| formula | case | functional | remark | result |
|---|---|---|---|---|
| bare ruthenium(0001) | reaction Hf(NMe2)4 → Hf(NMe2)3* + NMe2* (Hf(NMe2)4 = tetrakis(dimethylamido)hafnium) at a full inhibitor layer of benzotriazole (bound by benzotriazole → C6H5N3*; 1.9 per nm²), supercell area of 1.57 nm² | rev-vdW-DF2//r2SCAN+rVV10 | not checked against measurements | reaction energy (from the separated reactants to the adsorbed products) -1.19 eV |
| bare Mo(110) | reaction Ta(NMe2)5 → TaC8H23N4* + C2H6N* + H* (in which further bonds part too; Ta(NMe2)5 = pentakis(dimethylamido)tantalum), 1.12 nm² cell | r2SCAN+rVV10 | not checked against measurements; other bonds change too | reaction energy (from the separated reactants to the adsorbed products, with the surface annealed) -4.78 eV |
| SiN* dissociation to N* and Si* on the Al/Ir-terminated IrAl(110) surface | - | r2SCAN+rVV10//rev-vdW-DF2 | not checked against measurements | reaction energy (each species adsorbed separately) 0.09 eV |
| otherwise H-terminated 4H-SiC(11-20) | reaction SiH2(g) → SiH2* (addition to dangling bonds; one Si atom bonds to the bare site) at a bare Si atom, co-adsorbed H on an adjacent C, slab supercell with 1.07 nm² surface area per side | rev-vdW-DF2//r2SCAN+rVV10 | not checked against measurements; a structure isn't fully relaxed | reaction energy (from the separated reactants to the product) -2.50 eV |
| amorphous SiO2 with 4.1 OH per nm², carrying the product of O-H* + RuCpEt(CO)2 → O-Ru(C5H5)(CO)2* + C2H6 | reaction Ru(C5H5)(CO)2* + H2 → RuH(CO)2* + CpH, supercell area of 1.45 nm² | ωB97M-V//r2SCAN+rVV10 | not checked against measurements; one patch of a glass that a learned potential made; other bonds change too; the precursor's own reaction is doubtful; the slab has a lower form | reaction energy (from the separated reactants to the adsorbed products) 1.06 eV; desorption energy of the gaseous product 0.40 eV |
| the reaction (CH3)3CNH2* → (CH3)3CNH* + H* on Mo/Si-terminated tetragonal MoSi2(110) | - | optB88-vdW//rev-vdW-DF2 | not checked against measurements | reaction energy (each species adsorbed separately) 0.17 eV |
| a-Si3N4 surface bearing 4.3 NH2 groups and 4.3 NH groups per nm² | reaction N-H* + Ru(tmm)(CO)3 → N-Ru(CO)3(tmm·H)* (Ru(tmm)(CO)3 = tricarbonyl(trimethylenemethane)ruthenium) at a full inhibitor layer of CF3COOH (bound by CF3COOH + NH2* → C2O2F3* + NH3; 3.4 per nm²), less one molecule per cell,, supercell area of 1.16 nm² | HSE06-D3(BJ)//r2SCAN+rVV10 | not checked against measurements; its edge-sharing tetrahedra may be unusually reactive; one patch of a glass that a learned potential made; the slab has a lower form | reaction energy (from the separated reactants to the adsorbed products) 0.15 eV |
| amorphous HfO2 with 6.7 OH per nm² | reaction [C4H9S]* + HfCp(NMe2)3 → NMe2* + [C4H9S]Hf(C5H5)(NMe2)2 (HfCp(NMe2)3 = (cyclopentadienyl)tris(dimethylamido)hafnium) at a full inhibitor layer of butanethiol (bound by BuSH + OH* → C4H9S* + H2O; 3.3 per nm²), less one molecule per cell,, 1.19 nm² cell | optB88-vdW//r2SCAN+rVV10 | not checked against measurements; one patch of a glass that a learned potential made; the separated products may be too high | reaction energy (from the separated reactants to the separated products) 1.47 eV |
| W(110) with 3.5 F/nm² on the terrace | etch step *WF4 + *F → WF5(g) (the W is an adatom, and takes F from the terrace), cell area 1.13 nm² | r2SCAN+rVV10 | not checked against measurements; the open-shell product is less sure; the reference surface isn't in its lowest form; the surface rearranged as it relaxed | reaction energy (to the separated products) 5.08 eV; desorption energy of the gaseous product 4.34 eV; desorption energy of the gaseous product (from its lowest adsorbed form found) 4.44 eV |
| ring-opening step cyclo[CCH(O)CH2CH2CCHCHCH]* -> CCHCHCHCCH2CH2CHO* on the Rh(111) surface | - | rev-vdW-DF2 | not checked against measurements | reaction energy (each species adsorbed separately) -0.06 eV |
| C2H2* decomposition to CHC* + H* over Mo/N-terminated β-Mo2N(001) | - | optB88-vdW//rev-vdW-DF2 | not checked against measurements | reaction energy (each species adsorbed separately) -0.06 eV |
| CH2NH* → CH2* + NH* on N/Ti-terminated TiN(100) | - | r2SCAN+rVV10//rev-vdW-DF2 | not checked against measurements | reaction energy (each species adsorbed separately) 0.94 eV |
| SiI3OCH(CH3)2_ads → SiI2OCH(CH3)2_ads + I_ads on silicon-terminated TiSi2(111) with the C54 structure | - | optB88-vdW//rev-vdW-DF2 | not checked against measurements | reaction energy (each species adsorbed separately) -1.18 eV |
| amorphous Al2O3 with 7.2 OH per nm² | reaction [C5HF6O2]* + MoCl5 → Cl* + [C5HF6O2]MoCl4 at a full inhibitor layer of hexafluoroacetylacetone (enol) (bound by Hhfac + OH* → C5HO2F6* + H2O; 2.7 per nm²), less one molecule per cell,, 1.11 nm² cell | rev-vdW-DF2//r2SCAN+rVV10 | not checked against measurements; one patch of a glass that a learned potential made; the separated products may be too high; the slab has a lower form | reaction energy (from the separated reactants to the separated products) 0.28 eV |
| the reaction Al(CH3CH(CH2)CH3)2F* → Al(CH3CH(CH2)CH3)F* + CH3CH(CH2)CH3* on Al/Rh-terminated RhAl(110) | - | rev-vdW-DF2 | this method puts whole depositions too far uphill | reaction energy (each species adsorbed separately) -0.08 eV |
| reaction Al(CH3CH(CH2)CH3)2(Me-amd)* → Al(CH3CH(CH2)CH3)2* + Me-amd* on Al-terminated θ-CuAl2(001) | Me-amd: N,N'-dimethylacetamidinate | optB88-vdW//rev-vdW-DF2 | this method puts whole depositions too far uphill | reaction energy (each species adsorbed separately) 0.18 eV |
| *CH3O → *HCHO + *H over Cu(111) | - | optB88-vdW//rev-vdW-DF2 | not checked against measurements | reaction energy (each species adsorbed separately) 1.00 eV |
| the reaction O2* → 2 O* on Si-terminated MnP-type RhSi(011) (axes b < a < c) | - | RPBE//rev-vdW-DF2 | not checked against measurements | reaction energy (each species adsorbed separately) -2.20 eV |
| elementary step Ir(CH2CHCH2)3* + O* → Ir(CH2CHCH2)2* + CH2CH(CH2)O* on Ir(111) | - | rev-vdW-DF2 | this method puts whole depositions too far uphill | reaction energy (each species adsorbed separately) -2.77 eV |
| the reaction CpH* → (Cp)* + H* on Si-terminated IrSi(011) (axes b < a < c) | - | r2SCAN+rVV10//rev-vdW-DF2 | not checked against measurements | reaction energy (each species adsorbed separately) 0.36 eV |
| Si(100)-(2×1), with one H on each dimer atom | reaction MoOCl4 → MoOCl3* + Cl* (opening one of the surface's Si-Si bonds), 1.18 nm² cell | HSE06-D3(BJ)//r2SCAN+rVV10 | not checked against measurements; the path was followed in a higher electronic state | reaction energy (from the separated reactants to the adsorbed products) -2.37 eV |
| reaction Co(tmeda)Cl2* + Si* → Co(tmeda)Cl* + SiCl* on Co/Si-terminated CoSi(100) | tmeda: tetramethylethylenediamine | r2SCAN+rVV10//rev-vdW-DF2 | this method puts whole depositions too far uphill; the energy of spin polarization is rev-vdW-DF2's; the slab's lower magnetic state isn't used | reaction energy (each species adsorbed separately) 0.28 eV |
| Al(CH3CH(CH2)CH3)F* → Al(CH3CH(CH2)CH3)* + F* on the Al/Co-terminated CoAl(110) surface | - | r2SCAN+rVV10//rev-vdW-DF2 | this method puts whole depositions too far uphill; the slab's lower magnetic state isn't used | reaction energy (each species adsorbed separately) 0.38 eV |
| amorphous Ta2O5 film surface with an areal OH density of 4.7/nm² | reaction O-[C5H13O2Si]* + Ru(EtCp)2 → O-Ru(EtCp)* + [C5H13O2Si]EtCp (Ru(EtCp)2 = bis(ethylcyclopentadienyl)ruthenium) at a full inhibitor layer of trimethoxy(propyl)silane (bound by Si(nPr)(OMe)3 + H* → SiC5H13O2* + CH4O; 1.6 per nm²), supercell area of 1.27 nm² | optB88-vdW//r2SCAN+rVV10 | not checked against measurements; one patch of a glass that a learned potential made; the slab has a lower form | reaction energy (from the separated reactants to the separated products) 4.01 eV |